DD-PBE0 run on monoclinic ZnMoO4, Ge substituting for O (GeO) (2-fold site), with 6.25% germanium finished: computed maximum gap around the Fermi energy = 1.888 eV, computed HOMO-LUMO energy gap ΔEHL = 1.888 eV, M_tot per cell = 2 μ_B; vs experiment: undoped ZnMoO4 (wolframite, P2/c): band gap 3.22 eV
r2SCANh run on IrP2 in P2_1/c, #14, Sb substituting for P (SbP) (site 2 of 2), with 12.5% antimony finished: computed maximum gap around the Fermi energy = 0.896 eV, computed HOMO-LUMO energy gap ΔEHL = 0.896 eV; vs experiment: undoped IrP2 (P21/c): optical gap 1.1 eV (300 K, direct)
DD-RSH-CAM run on Cd5ZnS2Te4 in P1, #1, neutral S vacancy defect (VS) (next to 4 Cd), 24-atom supercell finished: computed maximum gap around the Fermi energy = 1.879 eV, computed HOMO-LUMO energy gap ΔEHL = 1.879 eV
HSE06 run on CoAsO4 in Pnc2, neutral O vacancy (next to 1 As and 2 Co), 48-atom cell finished: computed maximum gap around the Fermi energy = 2.231 eV, computed HOMO-LUMO energy gap ΔEHL = 2.231 eV
HSE06 run on Sc2S3 in C2/c, #15, Te substituting for S (TeS) (site 1 of 2), on 1 of 30 sublattice sites finished: computed maximum gap around the Fermi energy = 1.508 eV, computed HOMO-LUMO energy gap ΔEHL = 1.508 eV; vs experiment: undoped Sc2S3 (Fddd): band gap 2.8 eV
r2SCAN+D3(BJ) run on MgZn6O7 in R3m finished: computed maximum gap around the Fermi energy = 1.364 eV, computed HOMO-LUMO energy gap ΔEHL = 1.364 eV
HSE06 run on MgCd3Hg4Te8 in Pm, #6, Pb substituting for Hg (PbHg) (site 1 of 4), on 1 of 8 sublattice sites finished: computed maximum gap around the Fermi energy = 0.504 eV, computed HOMO-LUMO energy gap ΔEHL = 0.504 eV
HSE06 run on MgAg2SnTe4 in I-4, #82 finished: computed maximum gap around the Fermi energy = 1.188 eV, computed HOMO-LUMO energy gap ΔEHL = 1.188 eV